Calculated properties

formula, symmetry, system, method, remark, result
SiFCH3 adsorbed on the Pt(111) surface, -, -, optB88-vdW//rev-vdW-DF2, the same calculation in rev-vdW-DF2 missed its lab check, "formation energy (against CH4(g), SiH4(g), HF(g) and H2(g)) -3.13 eV"
OH-terminated α-cristobalite SiO2(101) with 4.9 single Si-OH groups per nm², -, "band of the Hf-O stretch of OH bonded to Hf and Zr (one mode per cell) at the reacting site after the step Zr-O-H* + HfCl4 → Zr-O-HfCl3* + HCl (earlier: ZrCl4 binds at O-H and loses Cl as HCl, then H2O replaces the grafted group's Cl with OH, releasing HCl (three times)), 1.6 nm² cell", r2SCAN+rVV10, "not checked against measurements; the product may have lower forms; less sure, as it couples to atoms that were held", "infrared intensity (per cell, field normal to the surface) 2.8 km/mol"
"monolayer of MoS2, then modified (S replaced by F: 1.4 per nm²)", -, "recoil ejection of MoF from the surface, kick along the outward normal to the group MoF as a whole with ligands that it shared with its neighbours, which has 5 Mo-S and 2 F-Mo bonds to the surface and whose Mo lies 1.58 Å below the highest atom, 1.40 nm² cell at 0 K", r2SCAN+rVV10 on r2SCAN geometries, not checked against measurements, frozen-atom removal energy (to take neutral MoF far away with every atom frozen) 12.05 eV
diamond cubic Si, No. 227, "gold–sulfur defect pair (AuSi–SSi), charge 0, spin 1/2, about Cs symmetry, nucleus: Si with 3 Si at 2.32 to 2.34 Å and 1 Au at 2.35 Å, 2.35 Å from the atom with the most spin", HSE, -, net spin on the atom (in its Voronoi cell) 0.010 electrons; net s spin on the atom (in its PAW sphere) -0.003 electrons; net p spin on the atom (in its PAW sphere) -0.004 electrons; net d spin on the atom (in its PAW sphere) 0.005 electrons
cleavage of one Al–N(CH3)2 bond in adsorbed Al(N(CH3)2)3 to give Al(N(CH3)2)2* + N(CH3)2* on the mixed-terminated (Al/Ni) NiAl(110) slab precovered by 6.1 Cl atoms per nm², -, 1.64 nm² cell, rev-vdW-DF2, "this method missed its lab check on clean surfaces' barriers; the layer rearranges into a higher form than its reference, and a lower one may exist; the search may have missed a lower arrangement of the layer", "activation barrier from the adsorbed reactant 0.91 eV; energy of the transition state relative to the gas-phase reactant -1.49 eV; energy of the transition state less that on the clean surface, both relative to the gas 0.39 eV"
"Si3Ge:B (P-4m2, [B] = 3.8×10²⁰ cm⁻³, 1.04% of Si sites)", -, "ordered alloy, periodic array of neutral dopants, site beside 4 Si, at the undoped r2SCAN lattice, site symmetry -42m, no spin-orbit coupling", r²SCAN, "not checked against measurements; another form is close in energy, and other methods may prefer it", Fermi level below the valence band edge (undoped host with as many holes in rigid bands) 0.187 eV; density of states at the Fermi level (undoped host with as many holes in rigid bands) 3.4e+21 per eV per cm³
SiH(CH3)3 adsorbed on Mo(110) already carrying 8.0 Cl adatoms per square nanometre, -, 1.12 nm² cell, rev-vdW-DF2, -, net Bader charge on the adsorbate 0.01 e; work function change on adsorption -0.20 eV; highest harmonic wavenumber of the adsorbate 3013 cm-1
monoclinic HfO2, -, "calcium–sulfur defect pair (CaHf–SO), charge +1, spin 1/2, on the O site with 3 Hf at a mean 2.08 Å, about C1 symmetry, nucleus: Hf with 6 O at 2.02 to 2.20 Å and 1 S at 2.50 Å, 2.5 Å from the atom with the most spin", DD-PBE0 on HSE06 geometries, this charge is never the stable one, net spin on the atom (in its Voronoi cell) -0.001 electrons
rutile SnO2, P42/mnm, "Co on Sn's site, neutral, 1 unpaired electron, averaged over directions", r2SCAN + T-matrix and Boltzmann transport, this method missed its lab check; leaves out scattering by the defect's spin or reorientation, threshold defect concentration (lowering the lattice thermal conductivity at 300 K by 10%) 5.2e+19 cm⁻³; threshold defect concentration (lowering the lattice thermal conductivity at 300 K by 50%) 8.7e+20 cm⁻³
BN, No. 216, "Cu substitutional on B, charge +1, spin 3/2, about Td symmetry, nucleus: B with 4 N at 1.54 to 1.57 Å, 2.61 Å from the atom with the most spin, mean of 12 alike", r2SCAN on HSE06 geometries, "the sign means little, as η is near 1", quadrupole coupling eQVzz/h of ¹¹B -0.25 MHz
Al3Ru2, No. 139, "V_Ru–He complex, He next to 9 Al and 5 Ru, including the vacancy's formation, He taken from He gas, removed Ru referred to the pure element", PBEsol on rescaled r2SCAN geometries, not checked against measurements, solution energy (without zero-point energy) 3.83 eV; solution energy (with zero-point energy from r2SCAN) 3.91 eV
three-step thermal Ni ALD (Ni(acac)2 → O2 → H2) on Ni(111), -, "doses: 10 Pa for 2 s then 100 Pa for 10 s then 100 Pa for 10 s, with 5 s purges, acac: acetylacetonate", a mean-field microkinetic model on r2SCAN+rVV10//rev-vdW-DF2 (worse than guessing on published processes), "this model missed its lab check; the model has no sink for the precursor's carbon, so any that stays limits growth", lowest temperature of the ALD window (scanned from 50 to 400 °C) 125 °C
amorphous InGaZnO4 with 6.9 OH per nm², -, "band of the Ga-O stretch of OH bonded to two Ga (mixed with the In-O stretch of OH bonded to Ga and In; the lower in wavenumber of 2 such; one mode per cell) at the reacting site after the step O-GaMe2* + H2O → O-GaMe(OH)* + CH4 (earlier: GaMe3 binds at O-H and loses Me as CH4), 1.2 nm² cell", r2SCAN+rVV10, "not checked against measurements; one small patch, and a learned potential made the glass; the product may have lower forms; less sure, as it couples to atoms that were held", "infrared intensity (per cell, field normal to the surface) 0.0 km/mol"
amorphous oxide of In and Ga in the atomic ratio 1:5, -, "O atom (bonded to 1 In and 3 Ga; 3.63 Å from the defect) at interstitial H (charge -1; as a hydroxyl; nearest metals Ga at 2.3 Å, Ga at 2.6 Å, In at 2.7 Å, Ga at 2.8 Å and Ga at 3.1 Å)", r²SCAN, "not checked against measurements; a learned potential made the glass; metals trap two of the electrons, and in HSE06 such forms are almost never as stable as charge +1; without the cell's charged background, about 0.2 eV higher per unit of positive charge; with the core hole its sign may differ", initial-state O 1s binding-energy shift (relative to its element's mean in the defect-free film) 0.82 eV; initial-state O 1s binding-energy shift (relative to the same atom without the defect) 0.01 eV
[Ce(H2O)8]³⁺(aq) + C5H8NO2⁻(aq) ⇌ [Ce(C5H8NO2)(H2O)7]²⁺(aq) + H2O, -, "ligand, in any protonation state: L-prolinate", r2SCAN-D4/SMD//B3LYP-D4 with 12 explicit outer waters, "the same calculation in ωB97M-V/SMD missed its lab check; the method's mean absolute error on like measurements is 2.9 log units; Ce's f orbital was held fixed, which can move it by several kJ/mol", log10 of the binding constant at 25 °C 4.1
a shorted capacitor of polar (Pca21) Hf0.5Zr0.5O2 (001) between Si-ended CoSi2(001) electrodes, -, "8 cation planes thick, ordered alloy, fluorite-type CoSi2 strained to fit the film, abrupt single-domain model, polarization counted from cubic fluorite, with 1/2 O removed and 1/2 N added for each outermost cation at its top interface, polarized toward the top interface", r2SCAN+rVV10, not checked against measurements; the electrode is strained by up to 5.1%, out-of-plane zero-field polarization of the structure in the film's middle (counted from cubic fluorite) 58.8 μC/cm²; electric displacement field in the film's middle 59.9 μC/cm²; out-of-plane strain in the film's middle (relative to the bulk at the same in-plane lattice) -0.1 %
alpha-Al2O3, R-3c, "Cl on O's site next to Mg on Al's site, charge 0, atom: Cl with 3 Al at 2.12 to 2.24 Å, 1 Mg at 2.29 Å and 5 O at 2.70 to 2.71 Å, part of the defect", r²SCAN, -, Bader charge of Cl (ground state) -0.89 e
ZrO2 (Pca2₁), -, "(011) film at +3% biaxial strain, uniform polarization reversal through the tetragonal structure", LDA, not checked against measurements; the tetragonal structure is distorted, switching barrier 45.7 meV per formula unit; spontaneous polarization (half the charge switched along c) 49.0 μC/cm²
diffusion of the pair of substitutional Mo and a vacancy on Si sites along the (011) twin boundary in MnP-type NiSi, -, -, GGA-PBEsol, not checked against measurements, segregation energy from the same defect in bulk NiSi (negative if bound) -0.66 eV
aqueous reaction [Sn(H2O)5]2+ + C10H12N2O84- ⇄ [Sn(C10H12N2O8)]2- + 5 H2O, -, "ligand, in any protonation state: ethylenediaminetetraacetate", ωB97M-V/C-PCM//B3LYP-D4 with no outer waters, the same calculation in ωB97M-V/SMD missed its lab check, log10 of the binding constant at 25 °C 61.3
"Hf0.5Zr0.5O2:Pr (Pca2₁, 6.25% cation-site substitution, 1.56% of O sites vacant for charge balance)", -, "stress-free, one quasi-random Hf15Zr15Pr2O63 cell, uniform polarization reversal with oxygen crossing the cation planes, through Pbcm", r2SCAN+rVV10, not checked against measurements, "switching barrier 136.6 meV per formula unit; energy of the reversed state relative to the start, with the dopants left in place 5.2 meV per formula unit; spontaneous polarization (half the charge switched along c) 65.3 μC/cm²"
In2O3 in the amorphous phase, -, "O atom (bonded to 3 In at 2.05 to 2.22 Å), defect-free, quenched sample 6", r2SCAN with semicore states, such values missed their lab check; a learned potential made the glass, quadrupole coupling C_Q of ¹⁷O 4.09 MHz
defect complex of an oxygen vacancy and an added fluorine atom near the a-ZrO2/a-Al2O3 heterointerface, -, 0.9 Å into the amorphous Al2O3 from interface 1, r²SCAN, one site in one model; includes a wider rearrangement of the stack; a lower structure may be missing; not checked against measurements, binding energy (positive if bound) relative to interstitial F 5.5 Å into the amorphous Al2O3 (Fermi level at the VBM of amorphous ZrO2) 2.04 eV; binding energy (positive if bound) relative to interstitial F 5.5 Å into the amorphous Al2O3 (Fermi level at mid-gap of amorphous ZrO2) 2.04 eV
OH(ads) → H(ads) + O(ads) on Si-terminated HfSi(210) in the b < c < a axis setting, -, -, harmonic transition-state theory on RPBE//rev-vdW-DF2, -, "log10 of the forward rate constant in s⁻¹ (200 °C) -1.2; log10 of the forward rate constant in s⁻¹ (300 °C) 1.1; log10 of the forward rate constant in s⁻¹ (400 °C) 2.7; log10 of the backward rate constant in s⁻¹ (300 °C, per site at unit coverages) -1.8"